Calculated properties

RbNaClI (P4mm), (110) surface, 9.7 Å film by HSE06@PBE => ionization energy 6.39 eV
K2NiF4-type F4K2Mn(001) surface, 19.7 Å film by LDA => magnetic moment per atom 0.71 Bohr magnetons per atom
Al2AsGa3InN5 (P3) by AM05 (remark: doubtful: it includes the strain energy of another functional's geometry) => formation enthalpy -0.63 eV atom⁻¹
BiLi2S4Sc (C2/m) by PBEsol (remark: without LO-TO splitting) => top zone-centre optical mode 314 cm⁻¹
Pb3S2Se(110) surface (I4/mmm), 12.2 Å film by PBE => ionization energy 4.49 eV
Ga2TeSe (P3m1), sheet, 3 layers by PBE+D3(BJ) => cleavage energy 0.32 J m⁻²
MoTa6 (C2/m) by PET-OMat-S (machine-learned potential) => cell volume per atom 17.9 Å³/atom
Na3SbSe3 (P213), neutral Sb vacancy (V_Sb), 28-atom cell by PBE => average outward breathing displacement of the defect's nearest neighbours -0.302 Å, maximum host-atom displacement 2.190 Å
Mo(110) surface, 6.7 Å film by PBE => DOS within ~0.2 eV of E_F 1.041 states/eV per atom
CdTe2Zn(11-20) surface (P3m1), 6.6 Å film by r2SCAN+D3(BJ) (remark: doubtful: it includes the strain energy of another functional's geometry) => surface formation energy 0.36 J m⁻²
cassiterite (O2Sn), (100) surface, 4.8 Å film by LDA (remark: doubtful: it includes the strain energy of another functional's geometry) => surface formation energy 1.52 J m⁻²
MgCdZn2S4 (Cm), (010) surface, 3.9 Å film by PBEsol => ionization energy 6.34 eV
CoFe (Pm-3m) by revPBE (remark: doubtful) => DOS within ~0.4 eV of E_F 0.761 states/eV per atom, spin polarization near the Fermi level -60.61 %
Ni3O8Zn2 (P63mc), neutral Zn vacancy (V_Zn) (4-fold site), 26-atom cell by r2SCAN => total spin magnetic moment of the cell 2 μ_B, maximum spin magnetic moment on a single atom 0.424 μ_B
Ca2N3V(001) surface (C2/c), 11.5 Å film by r2SCAN => surface formation energy 1.20 J m⁻²
BiInBr6, sheet, under +2.4% of biaxial strain in its plane by HSE06 => ionization energy 7.82 eV